Computed values

* W(110) with 3.5 F per nm² on its terrace, etch step *WF4 + *F → WF5(g) (the W is an adatom, and takes F from the terrace), 1.13 nm² cell: rev-vdW-DF2//r2SCAN+rVV10 (remark: not checked against measurements; the open-shell product is less sure; the reference surface isn't in its lowest form; the surface rearranged as it relaxed) ΔE_r for forming the separated products 4.53 eV, desorption energy of the volatile product 3.86 eV, product desorption energy from the most stable adsorption geometry found 3.90 eV
* Ru(0001) with 1.0 Cl/nm² on the terrace, etch step *RuO2 + *Cl → RuO2Cl(g) (the Ru is an adatom, and takes Cl from the terrace), 1.01 nm² slab cell: rev-vdW-DF2//r2SCAN+rVV10 (remark: not checked against measurements) reaction energy to the adsorbed product in its lowest form found 0.61 eV
* cyclo[CH(O)CHCHCHCH](ads) + O(ads) → cyclo[CCHCH(O)CHCH](ads) + OH(ads) on Mo(321): rev-vdW-DF2 (remark: not checked against measurements) reaction energy E_rxn, non-interacting separate adsorbates 0.63 eV
* elementary step CCN* → CN* + C* on the Ni termination of δ-Ni2Si(100) in the b < a < c cell setting: rev-vdW-DF2 (remark: not checked against measurements) reaction energy E_rxn, non-interacting separate adsorbates -0.22 eV
* the reaction Al(C2H5)(EtCp)* → Al(C2H5)* + (EtCp)* on Al/Ir-terminated IrAl(110): optB88-vdW//rev-vdW-DF2 (remark: this method puts whole depositions too far uphill) reaction energy E_rxn, non-interacting separate adsorbates -0.09 eV
* amorphous Al2O3 with 7.2 OH per nm², reaction SiMe2(nOct)(NMe2) → SiMe2(nOct)* + NMe2* (SiMe2(nOct)(NMe2) = (dimethylamino)dimethyl(octyl)silane), 2.22 nm² cell: r2SCAN+rVV10 (remark: not checked against measurements; one patch of a glass that a learned potential made; other bonds change too; the slab has a lower form) ΔE, separated reactants → adsorbed products -0.72 eV
* amorphous SiO2 with 4.1 OH per nm², reaction O-H* + Al(iBu)3 → O-Al(iBu)2* + isobutane (Al(iBu)3 = triisobutylaluminium), 1.45 nm² cell: rev-vdW-DF2//r2SCAN+rVV10 (remark: not checked against measurements; one patch of a glass that a learned potential made; the reference surface relaxed to a lower form; the slab has a lower form) ΔE, separated reactants → adsorbed products -2.83 eV, reaction energy to the fully separated products, referenced to the separated reactants -2.52 eV, reaction energy from the separated reactants to the separated products, with the surface annealed -2.63 eV, E_des of the gaseous product 0.31 eV
* reaction Ru(Me-amd)2(CO)2* → Ru(Me-amd)(CO)2* + Me-amd* on Ru/Si-terminated CsCl-type RuSi(110), Me-amd: N,N'-dimethylacetamidinate: rev-vdW-DF2 (remark: this method puts whole depositions too far uphill) reaction energy E_rxn, non-interacting separate adsorbates -2.96 eV
* reaction Si2* → 2 Si* on Al-terminated θ-CuAl2(001): rev-vdW-DF2 (remark: not checked against measurements) reaction energy E_rxn, non-interacting separate adsorbates -0.65 eV
* surface reaction CH3CH2CH3_ads → CH3CH2CH2_ads + H_ads on C54-type TiSi2(131) terminated by both Si and Ti atoms (axis convention a < b < c): optB88-vdW//rev-vdW-DF2 (remark: not checked against measurements) reaction energy E_rxn, non-interacting separate adsorbates 0.25 eV
* Si(111) whose top-layer Si atoms each carry one H, etch step (*Si)2SiCl2 + Cl(g) → (*Si)SiCl3 + *Si• (Cl• breaking the Si-Si back bond; once the site has reacted with 1 HCl), 1.15 nm² slab cell: HSE06-D3(BJ)//r2SCAN+rVV10 (remark: not checked against measurements; the path was followed in a higher electronic state; without the halogen atom's spin-orbit coupling) ΔE_rxn (separated reactants → product) -1.69 eV
* amorphous HfO2 with 6.7 OH per 100 Å² of surface, reaction O-H* + Hf(NMe2)4 → O-Hf(NMe2)3* + HNMe2 (Hf(NMe2)4 = tetrakis(dimethylamido)hafnium), in-plane cell area 1.19 nm²: optB88-vdW//r2SCAN+rVV10 (remark: not checked against measurements; one patch of a glass that a learned potential made) ΔE, separated reactants → adsorbed products -3.09 eV, reaction energy to the fully separated products, referenced to the separated reactants -2.02 eV, E_des of the gaseous product 1.08 eV
* scission of surface-bound Ti(NH2)Cl into surface-bound TiCl and NH2 on the N/Ti termination of TiN(100): RPBE//rev-vdW-DF2 (remark: this method puts whole depositions too far uphill) reaction energy E_rxn, non-interacting separate adsorbates 1.77 eV
* dissociation step *CH3C(N)NC(CH2)CH2 → *CH2C(CH2)N + *CH3CN on the (111) facet of Cu: optB88-vdW//rev-vdW-DF2 (remark: not checked against measurements) reaction energy E_rxn, non-interacting separate adsorbates 1.04 eV
* splitting of chemisorbed WOI2 into adsorbed WOI and an iodine adatom on Si-terminated WSi2(112) with the tetragonal structure: rev-vdW-DF2 (remark: this method puts whole depositions too far uphill; the surface itself rearranges) reaction energy E_rxn, non-interacting separate adsorbates -0.59 eV
* the reaction OH* → H* + O* on Mo/Si-terminated tetragonal MoSi2(110): r2SCAN+rVV10//rev-vdW-DF2 (remark: not checked against measurements) reaction energy E_rxn, non-interacting separate adsorbates -0.36 eV
* bare (0001) face of cobalt, reaction MoOCl4 → MoCl4* + O*, in-plane cell area 0.84 nm²: optB88-vdW//r2SCAN+rVV10 (remark: not checked against measurements; other bonds change too; the path was followed in a higher electronic state) annealed-surface reaction energy, separated reactants to adsorbed products -3.29 eV
* HCN* → CN* + H* step on the Al-terminated γ-TiAl(110) slab: optB88-vdW//rev-vdW-DF2 (remark: not checked against measurements) reaction energy E_rxn, non-interacting separate adsorbates 0.08 eV
* SiHF(a) → SiH(a) + F(a) on the Rh(211) facet: RPBE//rev-vdW-DF2 (remark: not checked against measurements) reaction energy E_rxn, non-interacting separate adsorbates 0.13 eV
* dissociation of adsorbed AlCl4 into AlCl3* and Cl* on Al-terminated Al3Ti(110): rev-vdW-DF2 (remark: this method puts whole depositions too far uphill) reaction energy E_rxn, non-interacting separate adsorbates -0.32 eV